Simulation summary

Q: What does Stillinger-Weber (force field) give for cubic Cd3ZnTe4 (space group P-43m)?
A: The max. Γ phonon freq. (computed cell) is 249.3 cm^-1.

Task: estimate the DFT-PBE result for the (111) surface of MgIn3 (space group Pm-3m) (8.0 Å film).
Answer: computed band gap Eg 0.00 eV

Q: What does PBEsol+D3 give for cubic AlB3P4 (space group P-43m)?
A: The volume is 13.8 Å³/atom.

Task: estimate the rVV10 result for a silver-for-cadmium substitution (Ag_Cd) in tetragonal CdAs2 (space group I4122) (1/8 substitution) (remark: doubtful: it includes the strain energy of another functional's geometry).
Answer: substitutional energy 0.91 eV